{"formula": "InSbSe4", "sg": "P-1", "xc": "HISS", "remark": "doubtful: it includes the strain energy of another functional's geometry", "configurational energy (P2/m ordering taken as zero) [meV per atom]": -79.43}
{"formula": "Ba2SrCaS4", "sg": "Cmmm", "xc": "DFT-HSE06", "configurational energy (P2/m ordering taken as zero) [meV per atom]": 37.59}
{"formula": "La4PtSeS2", "sg": "Cmmm", "xc": "r2SCAN+SOC", "remark": "doubtful: it includes the strain energy of another functional's geometry", "configurational energy (P2/m ordering taken as zero) [meV per atom]": -8.612}
{"formula": "TiPtO4", "sg": "Immm", "xc": "DFT (LDA)", "remark": "doubtful: it includes the strain energy of another functional's geometry", "configurational energy (P2/m ordering taken as zero) [meV per atom]": 16.22}